Calculated properties

Task: estimate the vdW-DF-cx result for an isolated sheet of ThSe2Cl2 (#12) (1 layer).
Answer: E_vac − E_VBM 6.0 eV

Q: What does rVV10 give for In4S2Se3Te (#6) (remark: without LO-TO splitting)?
A: The highest optical phonon frequency at Γ is 275 cm⁻¹.

Q: What does DFT-r2SCAN give for neutral antisite Ca on the Cs sublattice in Cs2CaMnF6 (#225) (30-atom cell)?
A: The total spin moment per cell is 14 Bohr magnetons and the maximum site-projected spin moment is 4.450 Bohr magnetons.

Q: What does DFT-r2SCAN give for RuCu2Al6 (P-3m1)?
A: The D(E) averaged from about 0.4 eV below to about 0.4 eV above EF is 0.372 states/eV per atom.

Task: estimate the SG4 result for CaPdO3 (#63).
Answer: atomic volume 11 Å³/atom

Task: estimate the DFT (LDA) result for a (10-10)-oriented Zr6Al2P surface (#189) (19.5 Å film) (remark: doubtful: it includes the strain energy of another functional's geometry).
Answer: surface energy σ 2.0 J/m2

Task: estimate the DFT-r2SCAN result for a neutral vacant Y site (site 3 of 3) in yttrium sesquiselenide (Y2Se3) (#12) (30-atom cell).
Answer: calculated largest spacing between adjacent energy levels near the Fermi level 1.062 eV and calculated energy of the lowest unoccupied state relative to the highest occupied state 0.471 eV

Q: What does DFT (LDA) give for the (100) surface of Zn6S5Te (C2) (17.4 Å film) (remark: doubtful: it includes the strain energy of another functional's geometry)?
A: The surface energy σ is 0.6 J/m2.